1. W2S3Se [Pmn21, No. 31], sheet, N = 2 layers: r2SCAN+rVV10 (remark: doubtful) E_vac − E_VBM 5.7 eV
2. magnesium zinc oxide MgZnO2 [P3m1, No. 156], neutral Zn vacancy (V_Zn), 36-atom host supercell: GGA-PBE average outward relaxation of the first-neighbor shell around the defect 0.246 Å, largest displacement of a host atom 0.362 Å
3. lead cadmium telluride PbCdTe2 [R3m, No. 160], sheet, 1L nanosheet: PBEsol+D3 calculated minimum direct energy gap 1.071 eV
4. tungsten niobium oxide WNbO4 [Cmmm, No. 65], (010) surface plane, t_film = 10.6 Å: GGA-PBEsol ⟨dNN⟩ 1.959 Å, film thickness (nucleus to nucleus) 9.928 Å, shortest interatomic contact 1.886 Å
5. sodium zinc antimonide NaZnSb [P4/nmm, No. 129], substitutional Ga on the Zn site (Ga_Zn), 1 in every 8 substituted: GGA-PBEsol average DOS within approximately ±0.4 eV of the Fermi level 0.121 states/eV per atom
6. LiSbSe2(010) [Cm, No. 8], t_film = 5.6 Å: DFT-LDA electron affinity 4.6 eV
7. HfSe2 [C2/m]: PBE+D3(BJ) unit-cell edge length a 6.430 Å, lattice constant b 3.719 Å, c 6.066 Å, ρ_calc 7.702 g/cc, ⟨dNN⟩ 2.668 Å, mean nearest-neighbour (NN) distance of selenium for a coordination number of 3 2.669 Å; vs experiment: HfSe2 (P-3m1): density 7.46 g/cm³
8. Mg2PCl [P3m1], (11-20) surface, 9.9 Å film: GGA-PBE ⟨dNN⟩ 2.491 Å, film thickness (nucleus to nucleus) 8.929 Å, shortest interatomic contact 2.442 Å